| Crystal | System | Theory | Remark | Result |
|---|---|---|---|---|
| elementary step cyclo-C6* → open-chain C6* over Ru(0001) | chain-C6: a chain of bare carbon atoms, ring-C6: a ring of bare carbon atoms | rev-vdW-DF2 | not checked against measurements | ΔrE for separately adsorbed species -0.49 eV |
| Si(111) covered by 1 ML H (one per top Si atom) | etch step (*Si)2SiF2 + F2(g) → (*Si)SiF3 + *SiF (F2 breaking the Si-Si back bond; once the site has reacted with 1 HF), surface area of 1.15 nm² per cell | rev-vdW-DF2//r²SCAN+rVV10 | not checked against measurements | product energy relative to the isolated reactants, at the most favourable site found -7.15 eV |
| decomposition of surface-bound BCl3 to surface-bound BCl2 and chlorine adatom on Mo(110) | - | RPBE//rev-vdW-DF2 | not checked against measurements | ΔrE for separately adsorbed species -0.86 eV |
| a-SiO2 (4.1 OH/nm²) | reaction O-H* + Ru(acac)2(CO)2 → O-Ru(acac)(CO)2* + Hacac (Ru(acac)2(CO)2 = bis(acetylacetonato)dicarbonylruthenium) at a full inhibitor layer of bis(dimethylamino)dimethylsilane (bound by SiMe2(NMe2)2 + H* → SiC4H12N* + C2H7N; 2.1 per nm²), A = 1.45 nm² per cell | optB88-vdW//r²SCAN+rVV10 | not checked against measurements; one patch of a glass that a learned potential made; the slab has a lower form | adsorbed-product state energy with respect to the isolated reactants 0.12 eV; ΔEr for non-interacting reactants going to non-interacting products 1.41 eV |
| dissociation of adsorbed CH2 into adsorbed CH and H on I-precovered Ir(111) (5.8 I atoms per nm²) | in-plane cell area 1.03 nm² | r²SCAN+rVV10//rev-vdW-DF2 | not checked against measurements; an adsorbed state may be short-lived | ΔrE for separately adsorbed species -0.76 eV |
| decomposition of surface-bound CH3C(CH3)OH to surface-bound CH3C(CH2)OH and hydrogen adatom on Rh(111) | - | optB88-vdW//rev-vdW-DF2 | not checked against measurements | ΔrE for separately adsorbed species -0.15 eV |